Calculated properties

Task: estimate the PBEsol result for ScAlGa2N4 in Pm (+3.6% shear strain between [001] and [100]).
Answer: electron band mass 0.26 m0

Task: estimate the WC result for Ag1 O1 Se1 V1 in Pmm2, orthorhombic (remark: doubtful: it includes the strain energy of another functional's geometry).
Answer: ΔHf -0.75 eV atom⁻¹

Task: estimate the AM05 result for N1 Ti1 W1 in Cm, monoclinic.
Answer: volume 11.9 Å³ per atom

Task: estimate the rev-vdW-DF2 result for dihydrogen monoxide in P4_2nm, tetragonal.
Answer: calculated direct band gap 5.527 eV
Measurements on H2O (ice, P63/mmc) find an optical gap of 7.4 eV (ultraviolet absorption edge).

Task: estimate the PBE result for Sr2TiSnO6 in I4/m (at 4 GPa) (remark: without LO-TO splitting).
Answer: maximum zone-center phonon frequency (no LO-TO splitting) 781 cm^-1

Q: What does GW (G0W0 from PBE) give for alpha-caesium chloride (biaxially strained by -1.5% in the (111) plane)?
A: The calculated energy gap is 7.93 eV.
Experimentally, unstrained CsCl (CsCl type, Pm-3m) has a band gap of 8.3 eV (mostly low-temperature values).

Q: What does SCAN give for Ni3 Pd1 in Fm-3m, cubic (remark: doubtful: it includes the strain energy of another functional's geometry)?
A: The ΔHf is 0.15 eV atom⁻¹.

Task: estimate the PBEsol result for WAsO5 in Pnma (remark: doubtful).
Answer: N(E) within ~0.4 eV of EF 0.313 states/eV per atom